Within DFT-r2SCAN, monoclinic PbZr3O7 in P21/m is found to have an energy of formation of -3.23 eV/atom.
Li3Ta12O31 in Pm was studied in DFT-r2SCAN, where its energy of formation equals -2.98 eV/atom.
Within DFT-r2SCAN, a randomly mixed alloy of RuxTi1−xO2 (x = 0.5) in P42/mnm is found to have an energy of formation of -2.22 eV/atom.
L21 Ni2VGa was studied in DFT-r2SCAN, where its energy of formation equals -0.30 eV/atom.
Within DFT-r2SCAN, a randomly mixed alloy of ZnxCu1−xWO4 (x = 0.125) in P2/c (remark: The cell didn't keep the structure that is given, since it was strained by 7%, so its values are those of a distorted form) is found to have an energy of formation of -1.83 eV/atom.
Within DFT-r2SCAN, orthorhombic RuAl6 in Cmcm is found to have an energy of formation of -0.35 eV/atom.
Within DFT-r2SCAN, a randomly mixed alloy of AgAl(S1−xSex)2 (x = 0.104) in I-42d is found to have an energy of formation of -0.89 eV/atom.
Within r2SCAN+rVV10, a randomly mixed alloy of Nb3Te2S2 in P63/m is found to have an energy of formation of -0.88 eV/atom.
Within DFT-r2SCAN, a randomly mixed alloy of LaxSc1−xVO4 (x = 0.625) in I41/amd is found to have an energy of formation of -3.20 eV/atom.
Within DFT-r2SCAN, a randomly mixed alloy of (TixZr1−x)2InN (x = 0.25) in P63/mmc is found to have an energy of formation of -1.20 eV/atom.
Within DFT-r2SCAN, a random alloy of ZrGe0.25Si0.75 in Pnma is found to have an energy of formation of -0.95 eV/atom.
monoclinic In2Sn2S5 in C2/m was studied in r2SCAN+rVV10, where its energy of formation equals -0.58 eV/atom.